First-principles data

evGW0 gives Zn2AlO2N [Cmc21] a calculated band-gap energy of 4.2 eV.

DFT (r2SCAN) predicts that rhombohedral BaCaMgTe3 [R3m, no. 160] has a total magnetic moment per atom of 0.0 Bohr magnetons per atom.

Boltzmann transport at a constant relaxation time (r²SCAN's bands fitted to HSE06's, with spin-orbit coupling) gives AgScSe2 [R-3m] (temperature: 600, bands: hse06, doping: 21) a thermoelectric power for 10²¹ electrons/cm³ at 600 K assuming a constant relaxation time of -163 μV K⁻¹, an electron conductivity effective mass at n = 10²¹ cm⁻³ and 600 K of 1.25 mₑ, a Fermi surface complexity factor at an electron concentration of 10²¹ cm⁻³ and 600 K of 4.6, a power factor S²σ at optimal electron doping at 600 K for a relaxation time of 10 fs of 60.3 μW/(cm K²), a peak thermoelectric power factor (PF) for electrons along the most favorable axis at 600 K with a constant relaxation time of 10 fs of 85.5 μW/(cm K²) and an n-type PF_best/PF_worst at 600 K and the optimal doping for the best axis of 7.1.

DFT (r2SCAN) predicts that a (110)-oriented surface of cubic Ga4Si3P3N13 [P-43n, no. 218] has a surface formation energy of 2.6 J m⁻².